DFT results

When Y3Os in Pnma is calculated with r2SCAN, the reflectance (450 nm) is 53 %, the reflectance (550 nm) is 52 %, the reflectance (633 nm) is 52 % and the reflectance (650 nm) is 52 %.
We ran r2SCAN on IrMo$_2$Ta$_3$ in Cmmm, No. 65 and found that its reflectance (450 nm) is 58 %, its reflectance (550 nm) is 64 %, its reflectance (633 nm) is 62 % and its reflectance (650 nm) is 62 %.